First-principles data

1. Ba3Au2Zn2P4 [P-3m1, no. 164], (0001) in-plane biaxial strain of -3%: PBEsol density of states within about 0.4 eV of the Fermi energy 0.234 states/eV per atom, average of the two in-plane principal stresses (tension taken as positive) -3.735 GPa
2. MnPd4 [P-1]: SCAN+rVV10 density of states within about 0.4 eV of the Fermi energy 0.987 states/eV per atom, highest spin moment of any atom 4.180 Bohr magnetons